## BaTi4O9 [Pmmn], interstitial Ti
hybrid DFT (HSE06) results
remark: further charges may be stable
E(0/1+) - E_VBM: 4.25 eV
E_CBM - E(0/1+): 0.22 eV

## I₂O₁₁S₂ [P2₁/c], fluorine substitutional on oxygen, at (0.08, 0.67, 0.68) on a 4e lattice site
r2SCAN+rVV10 with HSE06 band edges results
E(1-/1+) - E_VBM: 2.82 eV
E_CBM - E(1-/1+): 1.51 eV

## GaInO₄Zn [P2/m], lithium substitutional on zinc paired with a missing zinc atom, chemically ordered alloy
DFT (r2SCAN) results
E(3-/2-) - E_VBM: 0.94 eV

## Mg2NbN3 [C2/c], Nb vacancy
r2SCAN with HSE06 band edges results
remark: further charges may be stable
E(1+/3+) - E_VBM: 0.89 eV
E_CBM - E(1+/3+): 1.42 eV
E(4-/1+) - E_VBM: 1.55 eV
E_CBM - E(4-/1+): 0.76 eV
E(5-/4-) - E_VBM: 2.28 eV
E_CBM - E(5-/4-): 0.03 eV

## 4H-CSi, lithium substitutional on silicon, on the 2a site, fractional coordinates 0, 0, 0
hybrid DFT (HSE06) results
E(0/1+) - E_VBM: 0.28 eV
E_CBM - E(0/1+): 2.87 eV
E(1-/0) - E_VBM: 1.13 eV
E_CBM - E(1-/0): 2.01 eV
E(2-/1-) - E_VBM: 1.56 eV
E_CBM - E(2-/1-): 1.59 eV

## Pr₂(HPO₃)₃·H₂O [P2₁/c], missing oxygen atom, at (0.34, 0.12, 0.8) on a 4e lattice site
hybrid DFT (HSE06) results
remark: 4f levels left out
E(0/2+) - E_VBM: 2.94 eV
E_CBM - E(0/2+): 4.48 eV

## theta-Al₂O₃ [C2/m], nitrogen substitutional on oxygen paired with a missing oxygen atom
DFT (r2SCAN) results
remark: a lower state of N_O–v_O(+2) may be missing
E(2+/3+) - E_VBM: -0.76 eV
E(1+/2+) - E_VBM: 0.46 eV

## Ba₂Hf₃O₈ [C2/m], missing oxygen atom, crystallographic position 8j, x/a = 0.09, y/b = 0.22, z/c = 0.89
r2SCAN with HSE06 band edges results
E(1+/2+) - E_VBM: 3.37 eV
E_CBM - E(1+/2+): 2.33 eV
E(0/1+) - E_VBM: 4.43 eV
E_CBM - E(0/1+): 1.28 eV
E(1-/0) - E_VBM: 5.42 eV
E_CBM - E(1-/0): 0.29 eV

## S₃TaTl [Pnma], tantalum self-interstitial
hybrid DFT (HSE06) results
remark: further charges may be stable
E(4+/5+) - E_VBM: 0.98 eV
E_CBM - E(4+/5+): 0.11 eV
E(3+/4+) - E_VBM: 1.02 eV
E_CBM - E(3+/4+): 0.07 eV
E(2+/3+) - E_VBM: 1.05 eV
E_CBM - E(2+/3+): 0.04 eV

## beta-La₂O₆W, missing lanthanum atom, on the 4a site, fractional coordinates 0.24, 0.05, 0.17
r2SCAN with HSE06 band edges results
remark: further charges may be stable
E(3-/0) - E_VBM: 1.58 eV
E_CBM - E(3-/0): 3.17 eV

## Hg₂S₃Zn [Cmc2₁], mercury-on-zinc antisite
hybrid DFT (HSE06) results
remark: further charges may be stable
E(0/2+) - E_VBM: 0.12 eV
E_CBM - E(0/2+): 1.14 eV

## BFMg₂O₃ [Pnma], fluorine-on-oxygen antisite, Wyckoff 4c, x = 0.03, y = 0.25, z = 0.86
r2SCAN with HSE06 band edges results
E(1-/1+) - E_VBM: 4.75 eV
E_CBM - E(1-/1+): 1.79 eV

## CsH₅N₂ [Pnma], oxygen substitutional on nitrogen, Wyckoff 4c, x = 0.49, y = 0.25, z = 0.74
hybrid DFT (HSE06) results
E(1-/1+) - E_VBM: 3.32 eV
E_CBM - E(1-/1+): 0.61 eV

## MoO₃ [Pna2₁], fluorine substitutional on oxygen, on the 4a site, fractional coordinates 0.25, 0.27, 0.04
DD-RSH-CAM results
remark: further charges may be stable
E(0/1+) - E_VBM: 3.23 eV
E_CBM - E(0/1+): 0.67 eV

## wurtzite InP [P6₃mc], carbon substitutional on phosphorus
hybrid DFT (HSE06) results
E(1-/0) - E_VBM: 0.06 eV
E_CBM - E(1-/0): 1.42 eV
observed: InP (phase not stated): defect level above the valence band = 41.3 meV (for C, 1.8 K, acceptor, P site, photoluminescence), defect level above the valence band = 41.3 meV (for C, 1.8 K, acceptor, on P site, free-bound photoluminescence)

## AuClO₃Se [P-1], cobalt substitutional on gold, Wyckoff site 2i, x = 0.0, y = 0.58, z = 0.19
r2SCAN+rVV10 with HSE06 band edges results
E(0/1+) - E_VBM: 0.56 eV
E_CBM - E(0/1+): 2.19 eV
E(1-/0) - E_VBM: 2.33 eV
E_CBM - E(1-/0): 0.43 eV

## Ra2In2O5 [Ima2], Cl on O's site, site 8c at 0.14 0.05 0.48
hybrid DFT (HSE06) results
E(0/1+) - E_VBM: 1.87 eV
E_CBM - E(0/1+): 0.01 eV

## alpha-quartz O₂Si [P3₂21], arsenic substitutional on silicon
hybrid DFT (HSE06) results
E(0/1+) - E_VBM: 4.30 eV
E_CBM - E(0/1+): 3.51 eV
E(1-/0) - E_VBM: 4.46 eV
E_CBM - E(1-/0): 3.35 eV

## Ru3Al2Si3 [P-1], Si on Al's site, site 2i at 0.42 0.67 0.06
DD-RSH-CAM results
remark: further charges may be stable
E(0/1+) - E_VBM: 0.42 eV
E_CBM - E(0/1+): 0.00 eV

## cubic CdTe, silver substitutional on cadmium paired with a missing cadmium atom
DFT (r2SCAN) results
remark: Ag_Cd–v_Cd can rearrange into a lower defect
E(2-/1-) - E_VBM: 0.50 eV

## ordered Mg₀.₇₅Zn₀.₂₅Te [P-43m], zinc-on-tellurium antisite
r2SCAN+rVV10 with HSE06 band edges results
remark: further charges may be stable
E(1+/2+) - E_VBM: 1.28 eV
E_CBM - E(1+/2+): 1.54 eV
E(0/1+) - E_VBM: 1.40 eV
E_CBM - E(0/1+): 1.42 eV
E(1-/0) - E_VBM: 2.27 eV
E_CBM - E(1-/0): 0.55 eV

## diamond cubic Si [Fd-3m], substitutional boron paired with substitutional selenium
DFT (r2SCAN) results
remark: at or just beyond a band edge in HSE06
E(1-/0) - E_VBM: 0.85 eV

## Bi₃Ca₅F [I4/mcm], oxygen substitutional on fluorine
r2SCAN+rVV10 with HSE06 band edges results
E(1-/0) - E_VBM: 0.01 eV
E_CBM - E(1-/0): 0.42 eV

## S₃Sb₂ [P-1], sulfur-on-antimony antisite, Wyckoff site 2i, x = 0.06, y = 0.14, z = 0.15
r2SCAN+rVV10 with HSE06 band edges results
remark: further charges may be stable
E(1-/1+) - E_VBM: 1.14 eV
E_CBM - E(1-/1+): 1.30 eV